We ran PBEsol on HSE06 geometries on the H-vacancy pair (H_i–V_In) in InP (charge -1, spin 1/2, about Cs symmetry, nucleus: In with 4 P at 2.53 to 2.59 Å, 6.41 Å from the atom with the most spin, mean of 2 alike) (remark: the isotropic part lacks core polarization) and found that its isotropic ¹¹⁵In hyperfine coupling a is 30.3 MHz and its axial ¹¹⁵In hyperfine coupling b (A∥ = a + 2b) is 5.00 MHz.
We ran HSE06 on r²SCAN geometries on an In atom (neighbours O at 2.03, 2.05, 2.07 and 2.07 Å; nearest metal Zn at 3.27 Å; 2.26 Å from the defect) at an O vacancy (charge +2; the missing O was bonded to 2 In, 1 Ga and 1 Zn; nearest metals Ga at 2.1 Å, In at 2.3 Å, Zn at 2.6 Å, In at 3.1 Å and Zn at 3.3 Å) in non-crystalline In–Ga–Zn oxide with [In]:[Ga]:[Zn] = 1:2:1 (remark: such values missed their lab check, which had only other elements; a learned potential made the glass) and found that its quadrupole coupling C_Q of ¹¹⁵In is -192 MHz and its field-gradient asymmetry η is 0.25.
We ran harmonic transition-state theory on rev-vdW-DF2 on the reaction cyclo[C(CH3)CHCCHCH]* → cyclo[C(CH2)CHCCHCH]* + H* on Al-terminated D023-ZrAl3(110) (remark: this method missed its lab check on barriers) and found that its log10 of the forward rate constant in s⁻¹ (200 °C) is 1.3, its log10 of the forward rate constant in s⁻¹ (300 °C) is 3.1, its log10 of the forward rate constant in s⁻¹ (400 °C) is 4.5 and its log10 of the backward rate constant in s⁻¹ (300 °C, per site at unit coverages) is 5.3.
We ran LC-ωPBE-D3(BJ)/SMD//B3LYP-D4 with no outer waters on the aqueous conversion of [Y(H3SiO4)(OH)(H2O)6]⁺ (square antiprismatic, singlet, ligand bound by 1 O, protonated at O ×3) to [Y(H3SiO4)(OH)(H2O)5]⁺ (capped trigonal prismatic, singlet, ligand bound by 1 O, protonated at O ×3) (balanced by liquid water; ligand, in any protonation state: silicate) (remark: not checked against measurements) and found that its standard Gibbs energy change at 25 °C is -4.6 kJ/mol.
When a single Cl-for-O substitution in an amorphous oxide with cation composition In:Ga:Zn = 1:3:2 (original local environment of the O site: 1 Ga at 1.79 Å, 2 Zn at 1.94 and 2.10 Å, 1 In at 2.41 Å) is calculated with DFT-r2SCAN (remark: a learned potential made the glass; not checked against measurements; one site in one model; one of its charges may have a lower form; the ion has left its site, so it's more like an interstitial near a neutral vacancy; includes a lasting rearrangement of the glass), the transition level below conduction band (+1/-1) is 0.03 eV.
We ran RPBE + harmonic transition-state theory on rescaled rev-vdW-DF2 geometries and vibrations on H migration toward the Al/Ru-terminated (110) face of RuAl from just beneath it (the weakest-bound atom of a 10.5 H atoms/nm² adlayer (8 per cell), others kept on the surface, from its most stable site 2.15–4.3 Å deep to its most stable site within 2.15 Å below the surface, tunnelling neglected) (remark: not checked against measurements) and found that its log10 of the rate constant in s⁻¹ (200 °C) is 11.5, its log10 of the rate constant in s⁻¹ (300 °C) is 11.8 and its log10 of the rate constant in s⁻¹ (400 °C) is 12.0.
When the reaction O-Zr(NMe2)3* + O → O-Zr(NMe2)2(NMeCH2)* + OH (hydrogen abstraction by a radical; following O-H* + Zr(NMe2)4 → O-Zr(NMe2)3* + HNMe2; the grafted Zr is bonded to one O and one OH of the surface) on α-cristobalite SiO2(101) with 4.9 single silanols per nm² (1.63 nm² cell) is calculated with HSE06-D3(BJ)//r²SCAN+rVV10 (remark: not checked against measurements; other bonds change too; the starting surface has a lower form), the reaction energy (from the separated reactants to the separated products) is -1.07 eV.
When a C atom (in C5H2F6O2; bonded to O and 2 C, and to Si of the surface) of reacted hexafluoroacetylacetone (enol) (inserted into a surface Si-Si bond) on NH2- and H-passivated Si(100)-2×1 (one of each per dimer, NH2 lining one side of the row and H the other) (θ = 0.85 nm⁻²) is calculated with PBEsol ΔSCF on r²SCAN+rVV10 geometries (remark: its lab check passed, but had no case like this; other products may be lower), the core-level C 1s binding energy (from the vacuum level of the adsorbate-free surface, calibrated to one measured line) is 291.03 eV.